Formula; Space group; System; Functional; Result
Ru₅Co₂Ni; R-3m, #166; -; MACE-MPA-0 (machine-learned potential); volume 13.1 Å³/atom
Nb₅Cd; Cmmm, #65; -; PET-MAD-S 1.6 (machine-learned potential); lowest optical phonon at the zone centre (negative if imaginary) 67.10 cm⁻¹
InAl₃Se₄; P6₃mc, #186; -; rev-vdW-DF2; calculated band gap 1.09 eV
CuAu₅In₂; Pmm2, #25; -2% biaxial strain in the (010) plane; MACE-MPA-0 (machine-learned potential); volume 18.2 Å³/atom